{"compound": "Zr3TiIn2C2", "space_group": "P3m1", "method": "DFT (LDA)", "density of states within about 0.2 eV of the Fermi energy [states/eV per atom]": 0.300}